Calculated properties

Compound, System, Functional, Remark, Result
non-crystalline HfO2 layer over a non-crystalline InGaZnO4 underlayer, O atom (bonded to 1 H at 1.00 Å and 3 Hf at 2.15 to 2.29 Å; bonded to the added H; 3.5 Å into the amorphous HfO2 from the interface) at an O vacancy with added H (charge +3; 2.7 Å into the amorphous HfO2 from the interface) in a stack, HSE06 ΔSCF, atoms' shifts narrowly missed their lab check; one small model of the interface; includes a wider rearrangement of the stack; atoms move off their sites; the passivant doesn't stay bonded at the defect, O 1s chemical shift relative to the same atom in the absence of the defect 1.51 eV
"hydroxylated α-Al2O3(0001), with 15.3 bridging OH per nm²", "reaction O-H* + (O)2ZrCl2* → (O)3ZrCl* + HCl (later ligand exchange; following O-H* + ZrCl4 → O-ZrCl3* + HCl and then O-H* + O-ZrCl3* → (O)2ZrCl2* + HCl; the grafted Zr is bonded to two O and one OH of the surface), 1.37 nm² cell", ωB97M-V//r2SCAN+rVV10, r2SCAN+rVV10 missed its lab check on barriers; a higher saddle may lie on the way; other bonds change too; the products lie above the transition state; the saddle covers only part of the step, "barrier height 1.25 eV; maximum uphill energy along the full pathway through desorption, from any state to any later one 1.59 eV"